DFT results

With scalar-relativistic ωB97M-V, we obtain for the Mo + Ir system (two neutral atoms in free space) (lowest electronic state found, relative to the separate atoms) (remark: not checked against measurements) an E$_{int}$ at R = 0.8 Å of 663.4 eV, an E$_{int}$ at R = 0.9 Å of 391.9 eV and an E$_{int}$ at R = 1 Å of 234.2 eV. Calculations on the Kr + La system (two neutral atoms in free space) (lowest electronic state found, relative to the separate atoms) with scalar-relativistic r2SCAN (remark: not checked against measurements; r2SCAN's free La atom has a configuration that isn't the lowest in CCSD(T)) yield an E$_{int}$ at R = 1.8 Å of 15.76 eV, an E$_{int}$ at R = 2 Å of 8.077 eV, an E$_{int}$ at R = 2.2 Å of 4.153 eV, an E$_{int}$ at R = 2.4 Å of 2.020 eV, an E$_{int}$ at R = 2.6 Å of 0.941 eV and an E$_{int}$ at R = 2.8 Å of 0.425 eV. With scalar-relativistic r2SCAN, we obtain for the C + Si system (two neutral atoms in free space) (lowest electronic state found, relative to the separate atoms) (remark: not checked against measurements) an E$_{int}$ at R = 0.3 Å of 917.9 eV, an E$_{int}$ at R = 0.35 Å of 639.5 eV, an E$_{int}$ at R = 0.4 Å of 453.9 eV, an E$_{int}$ at R = 0.45 Å of 328.3 eV, an E$_{int}$ at R = 0.5 Å of 242.1 eV and an E$_{int}$ at R = 0.6 Å of 139.5 eV. With scalar-relativistic ωB97M-V, we obtain for an isolated pair of neutral W and Ir atoms (lowest electronic state found, relative to the separate atoms) (remark: not checked against measurements; lacks spin-orbit coupling, which matters here) an E$_{int}$ at R = 1.1 Å of 171.5 eV, an E$_{int}$ at R = 1.2 Å of 102.8 eV, an E$_{int}$ at R = 1.3 Å of 60.61 eV, an E$_{int}$ at R = 1.4 Å of 34.43 eV, an E$_{int}$ at R = 1.5 Å of 18.34 eV and an E$_{int}$ at R = 1.6 Å of 8.517 eV. With scalar-relativistic r2SCAN, we obtain for an isolated pair of neutral Nb and Au atoms (lowest electronic state found, relative to the separate atoms) (remark: not checked against measurements) an E$_{int}$ at R = 0.35 Å of 10843.3 eV, an E$_{int}$ at R = 0.4 Å of 7456.7 eV, an E$_{int}$ at R = 0.45 Å of 5205.7 eV, an E$_{int}$ at R = 0.5 Å of 3696.9 eV, an E$_{int}$ at R = 0.6 Å of 2010.0 eV and an E$_{int}$ at R = 0.7 Å of 1168.7 eV. With scalar-relativistic MP2, we obtain for the Ag + Bi system (two neutral atoms in free space) (lowest electronic state found, relative to the separate atoms) (remark: not checked against measurements; lacks spin-orbit coupling, which matters here) an E$_{int}$ at R = 2 Å of 2.251 eV, an E$_{int}$ at R = 2.2 Å of -0.323 eV and an E$_{int}$ at R = 2.4 Å of -1.262 eV. Calculations on the F + Al system (two neutral atoms in free space) (lowest electronic state found, relative to the separate atoms) with scalar-relativistic MP2 (remark: not checked against measurements) yield an E$_{int}$ at R = 0.1 Å of 8853.0 eV, an E$_{int}$ at R = 0.125 Å of 6216.3 eV, an E$_{int}$ at R = 0.15 Å of 4597.6 eV, an E$_{int}$ at R = 0.2 Å of 2776.8 eV, an E$_{int}$ at R = 0.25 Å of 1790.8 eV and an E$_{int}$ at R = 0.3 Å of 1191.9 eV. With scalar-relativistic r2SCAN, we obtain for the F + Ir system (two neutral atoms in free space) (lowest electronic state found, relative to the separate atoms) (remark: not checked against measurements) an E$_{int}$ at R = 0.2 Å of 10771.1 eV, an E$_{int}$ at R = 0.25 Å of 6640.5 eV, an E$_{int}$ at R = 0.3 Å of 4274.1 eV, an E$_{int}$ at R = 0.35 Å of 2846.4 eV, an E$_{int}$ at R = 0.4 Å of 1971.1 eV and an E$_{int}$ at R = 0.45 Å of 1407.0 eV. With scalar-relativistic PBE0, we obtain for the Mg + La system (two neutral atoms in free space) (lowest electronic state found, relative to the separate atoms) (remark: not checked against measurements) an E$_{int}$ at R = 2 Å of 4.412 eV, an E$_{int}$ at R = 2.2 Å of 2.118 eV, an E$_{int}$ at R = 2.4 Å of 0.786 eV, an E$_{int}$ at R = 2.6 Å of 0.065 eV and an E$_{int}$ at R = 2.8 Å of -0.301 eV. With scalar-relativistic MP2, we obtain for the As + Tc system (two neutral atoms in free space) (lowest electronic state found, relative to the separate atoms) (remark: not checked against measurements) an E$_{int}$ at R = 1 Å of 159.8 eV, an E$_{int}$ at R = 1.1 Å of 101.4 eV, an E$_{int}$ at R = 1.3 Å of 39.28 eV, an E$_{int}$ at R = 1.4 Å of 23.87 eV, an E$_{int}$ at R = 1.5 Å of 13.41 eV and an E$_{int}$ at R = 1.6 Å of 6.745 eV. With scalar-relativistic PBE0, we obtain for the Sc + Te system (two neutral atoms in free space) (lowest electronic state found, relative to the separate atoms) (remark: not checked against measurements) an E$_{int}$ at R = 2 Å of -0.303 eV and an E$_{int}$ at R = 2.2 Å of -2.707 eV. With scalar-relativistic r2SCAN, we obtain for the Cd + Cs system (two neutral atoms in free space) (lowest electronic state found, relative to the separate atoms) (remark: not checked against measurements) an E$_{int}$ at R = 0.8 Å of 742.1 eV, an E$_{int}$ at R = 0.9 Å of 472.1 eV, an E$_{int}$ at R = 1 Å of 299.7 eV, an E$_{int}$ at R = 1.1 Å of 192.8 eV, an E$_{int}$ at R = 1.2 Å of 126.8 eV and an E$_{int}$ at R = 1.3 Å of 85.34 eV. With scalar-relativistic LDA, we obtain for an isolated pair of neutral Ar and Hg atoms (lowest electronic state found, relative to the separate atoms) (remark: not checked against measurements) an E$_{int}$ at R = 0.7 Å of 670.6 eV, an E$_{int}$ at R = 0.8 Å of 402.9 eV, an E$_{int}$ at R = 0.9 Å of 249.4 eV, an E$_{int}$ at R = 1 Å of 159.7 eV, an E$_{int}$ at R = 1.1 Å of 105.2 eV and an E$_{int}$ at R = 1.2 Å of 70.51 eV. With scalar-relativistic LDA, we obtain for the Pd + Ag system (two neutral atoms in free space) (lowest electronic state found, relative to the separate atoms) (remark: not checked against measurements) an E$_{int}$ at R = 1.4 Å of 37.79 eV, an E$_{int}$ at R = 1.5 Å of 23.52 eV, an E$_{int}$ at R = 1.6 Å of 14.17 eV, an E$_{int}$ at R = 1.8 Å of 4.196 eV, an E$_{int}$ at R = 2 Å of 0.142 eV and an E$_{int}$ at R = 2.2 Å of -1.413 eV. Calculations on the S + Ag system (two neutral atoms in free space) (lowest electronic state found, relative to the separate atoms) with scalar-relativistic MP2 (remark: not checked against measurements) yield an E$_{int}$ at R = 2 Å of -1.697 eV and an E$_{int}$ at R = 2.2 Å of -2.173 eV. Calculations on the Rh + Pt system (two neutral atoms in free space) (lowest electronic state found, relative to the separate atoms) with scalar-relativistic Hartree-Fock (remark: not checked against measurements) yield an E$_{int}$ at R = 0.9 Å of 422.6 eV and an E$_{int}$ at R = 1 Å of 255.8 eV.